First-principles data

Formula  Space group  System  Theory  Remark  Result
zinc-blende AlP  F-43m  +1.5% biaxial strain in the (111) plane  DFT-r2SCAN  -  E_strained − E_unstrained 5.693 meV atom⁻¹; average of the two in-plane principal stresses (tension taken as positive) 2.898 GPa
ZnTe  F-43m  +1.2% uniaxial strain along [001]  DFT-PBEsol  -  E_strained − E_unstrained 0.404 meV atom⁻¹; uniaxial stress σ (positive in tension) 0.526 GPa
Pb5SnS4Se2  P-3m1, no. 164  (11-20) in-plane biaxial strain of +1.2%  DFT-PBEsol  -  E_strained − E_unstrained 1.877 meV atom⁻¹; average of the two in-plane principal stresses (tension taken as positive) 1.024 GPa
CaBiAsO6  P312  +1% biaxial strain in the (11-20) plane  DFT-PBEsol  -  E_strained − E_unstrained 1.270 meV atom⁻¹; average of the two in-plane principal stresses (tension taken as positive) 1.531 GPa
Ni2AgCuIn2  P3m1, no. 156  (11-20) in-plane biaxial strain of -2%  DFT-PBEsol  doubtful  E_strained − E_unstrained 7.412 meV atom⁻¹
ε-InSe  -  (0001) in-plane biaxial strain of -1.2%  PET-OMat-S+D3(BJ) (machine-learned potential)  -  E_strained − E_unstrained 1.988 meV atom⁻¹; average of the two in-plane principal stresses (tension taken as positive) -0.925 GPa
Ga3Al2P2Sb3  R3m  +4.5% shear strain between [11-20] and [1-100]  r2SCAN+rVV10  -  E_strained − E_unstrained 6.946 meV atom⁻¹; tangential stress 1.972 GPa
Cs2Cd2SSe2  C2/m, no. 12  (100) in-plane biaxial strain of +1%  SevenNet-0+D3(BJ) (machine-learned potential)  -  E_strained − E_unstrained 0.696 meV atom⁻¹; average of the two in-plane principal stresses (tension taken as positive) 0.330 GPa
In4N3As  P3m1, no. 156  -1.2% uniaxial deformation along [0001]  HISS  -  E_strained − E_unstrained 1.526 meV atom⁻¹; uniaxial stress σ (positive in tension) -2.264 GPa
Mg3NSb  Pm-3m, no. 221  (001) in-plane biaxial strain of -1.6%  DFT-PBEsol  -  E_strained − E_unstrained 4.686 meV atom⁻¹; average of the two in-plane principal stresses (tension taken as positive) -2.933 GPa
PbO2  C2/m, no. 12  +3% uniaxial deformation along [010]  PET-OMat-S (machine-learned potential)  -  E_strained − E_unstrained 6.068 meV atom⁻¹; uniaxial stress σ (positive in tension) 4.112 GPa
SnPbGe2Si8  P1  +2.4% biaxial strain in the (010) plane  DFT (LDA)  -  E_strained − E_unstrained 13.05 meV atom⁻¹; average of the two in-plane principal stresses (tension taken as positive) 3.838 GPa
SnSi5C6  P3m1  -0.8% biaxial strain in the (0001) plane  DFT-PBEsol  -  E_strained − E_unstrained 2.427 meV atom⁻¹; average of the two in-plane principal stresses (tension taken as positive) -4.303 GPa
K2CaH3F  Immm, no. 71  (001) in-plane biaxial strain of +0.5%  DFT-PBEsol  -  E_strained − E_unstrained 0.126 meV atom⁻¹; average of the two in-plane principal stresses (tension taken as positive) 0.345 GPa
C49 HfSi2  Cmcm  +0.5% biaxial strain in the (010) plane  PET-OMat-S (machine-learned potential)  -  E_strained − E_unstrained 0.615 meV atom⁻¹; average of the two in-plane principal stresses (tension taken as positive) 1.230 GPa
ordered In0.5Al0.5N  R-3m, no. 166  +1.6% (11-20) biaxial strain, out-of-plane dimension fixed  PET-MAD-S 1.6+D3(BJ) (machine-learned potential)  -  E_strained − E_unstrained 8.829 meV atom⁻¹; average of the two in-plane principal stresses (tension taken as positive) 8.253 GPa